Calculations on an O atom (neighbours Ga at 1.86 Å (which has 4 O), Zn at 1.99 Å (4 O), Zn at 2.00 Å (4 O), Zn at 2.09 Å (4 O)) in gallium zinc oxide (amorphous, 2 Ga per 1 Zn) (pristine, quenched model 1, 1 eV broadening, energies calibrated against the measured ZnO peak) with r2SCAN with a full core hole (remark: such values missed their lab check; a learned potential made the glass) yield an O K-edge absorption threshold (taken at a cross-section of 0.25 Mb) of 532.78 eV, a centroid energy of the O K-edge absorption spectrum between 528 and 548 eV of 538.45 eV, an O K-edge NEXAFS peak position (1st of 3) of 535.0 eV, an O K-edge XAS peak position (peak 2 of 3) of 538.0 eV and an O K-edge absorption peak energy (3rd of 3 peaks) of 544.9 eV.

Calculations on ferroelectric Pca21-phase HfO2 with uncompensated V_O (3.12% of O sites) ((111) film at +2% biaxial strain, Hf32O62 cell, lowest unconstrained path found for polarization reversal in 32 formula units) with HSE06 on r2SCAN+rVV10 geometries (remark: the saddle is unconfirmed) yield a calculated energy band gap (at the transition state) of 2.2 eV.

Calculations on the reaction La* + 3 CH3COOH(g) → La vacancy holding 3 H + La(CH3COO)3(g) at a top La atom (originally bonded to 6 O) on adsorbate-free hexagonal La2O3(0001) surface (A = 1.20 nm² per surface cell) with ωB97M-V//r2SCAN+rVV10 (remark: r2SCAN+rVV10 missed its lab check on which materials etch) yield an overall reaction energy per removed atom of -1.44 eV.

With RPBE-D3(0) on r2SCAN+rVV10 geometries, we obtain for one Ar atom on free-standing monolayer 1H-MoSe2 with O in place of one Se of the upper face (remark: r2SCAN+rVV10 missed its lab check on the few such cases measured; bonds of the sheet break open; new bonds form within the sheet; assumes that the spin changes freely; partly strain, at r2SCAN+rVV10's lattice constant) an upper-side well-to-transition-state barrier for passage through the sheet of 9.00 eV.

Calculations on a single H substituting for one O in amorphous In–W oxide of composition In:W = 5:1 (average over sites) with DD-PBE0 (remark: a learned potential made the glass; not checked against measurements; in r2SCAN it would probably ionise first at some sites) yield a lowest single-hop barrier from metal-bound H to hydroxyl, charge state +1 of 1.17 eV and a lowest elementary-step migration energy of metal-bound H to another metal, charge +1 of 1.26 eV.

With r²SCAN, we obtain for an O atom (bonded to 2 In and 1 Ga; 2.92 Å from the defect) at an O vacancy (charge 0; the missing O was bonded to 1 In and 2 Ga; nearest metals In at 1.6 Å, Ga at 1.8 Å, Ga at 2.1 Å, In at 2.9 Å and In at 3.6 Å) in amorphous In-Ga-Zn oxide (In:Ga:Zn = 2:3:1) (remark: such values missed their lab check; a learned potential made the glass) an electric quadrupole coupling constant C_Q of the O-17 nucleus of -4.65 MHz and an asymmetry parameter η of the electric field gradient tensor of 0.47.

Calculations on a C atom (in C6H6N; bonded to H and 2 C; one of 2 alike) of the adsorbed product of the step aniline → NHPh* + H* (aniline dissociates at a bond to H) on bare Co(0001) (coverage 1.19 per nm²) with PBEsol ΔSCF on r2SCAN+rVV10 geometries (remark: not checked against measurements; the product may have lower forms) yield a core-level C 1s binding-energy shift (relative to C bonded to H and 2 C in gaseous aniline, C-C 1.39 to 1.40 Å, after adding the adsorbate-free surface's work function) of -0.19 eV.

Calculations on the reaction Te(C2H5)2(g) → TeC2H5* + C2H5* (dissociative adsorption; TeC2H5 goes to the Ga atom and C2H5 to the As atom) at two bonded surface atoms (bare Ga and bare As) on clean GaAs(110) (1.35 nm² cell) with r2SCAN+rVV10 yield a q_B(reacting As, TS) of -0.62 e, a q_B(reacting Ga, TS) of 0.69 e, a q_B(reacting Te, TS) of 0.04 e and a q_B(reacting C, TS) of -0.08 e.